According to r2SCAN meta-GGA, FeV2C2 in Cmcm has an E_form of -0.28 eV per atom.
According to r2SCAN meta-GGA, Fe4ScSi2 in Pnnm (no spin) has an E_form of -0.13 eV per atom.
At the r²SCAN+U level, Li8V9O12(AsO4)7 in Pm shows an E_form of -2.10 eV per atom.
According to GGA-PBE, Al5CrTi2 in I4/mmm has an E_form of -0.30 eV per atom.
At the r²SCAN+U level, VMn7O12 in C2/c shows an E_form of -2.09 eV per atom.
At the GGA-PBEsol level, HgTl2F8 in Cm shows an E_form of -1.66 eV per atom.
According to r²SCAN+rVV10, AlGdF6 in R-3 has an E_form of -4.11 eV per atom.
According to r2SCAN meta-GGA, Ga3OsHo in Pm-3m has an E_form of -0.55 eV per atom.
At the r2SCAN meta-GGA level, Ga2BO3F3 in P21212 shows an E_form of -2.60 eV per atom.
According to r2SCAN meta-GGA, Al2NiS4 in P3m1 has an E_form of -1.01 eV per atom.
According to r2SCAN meta-GGA, ZnCoMnAs in I41/amd has an E_form of -0.17 eV per atom.
At the r2SCAN meta-GGA level, SnNiCo in P63/mmc shows an E_form of 0.02 eV per atom.
At the r2SCAN meta-GGA level, Ta2BaCsS6 in P-3m1 shows an E_form of -1.57 eV per atom.
According to r²SCAN+U, olivine LiFeAsO4 in Pnma has an E_form of -1.79 eV per atom.
At the r2SCAN meta-GGA level, VAg3O4 in P-1 (no spin) shows an E_form of -1.23 eV per atom.
At the GGA-PBE level, Os2Fe2CaB4 in P-4 shows an E_form of -0.33 eV per atom.
According to r2SCAN meta-GGA, Si3CON2 in Pmc21 has an E_form of -1.26 eV per atom.
At the r2SCAN meta-GGA level, Zr2MgKF11 in Cm shows an E_form of -3.88 eV per atom.
At the r2SCAN meta-GGA level, K3P in P63/mmc shows an E_form of -0.35 eV per atom.
According to r²SCAN+rVV10, AgFeCrF7 in Cmc21 has an E_form of -2.54 eV per atom.
According to r²SCAN+rVV10, Zr2N in P42/mnm has an E_form of -1.43 eV per atom.
At the r2SCAN meta-GGA level, Cs3LiAu4 in Pmmn shows an E_form of -0.30 eV per atom.
At the r2SCAN meta-GGA level, BeB3O5F in P21 shows an E_form of -2.73 eV per atom.
At the r²SCAN+rVV10 level, Mn3Co2S4Br2 in P-4m2 shows an E_form of -0.87 eV per atom.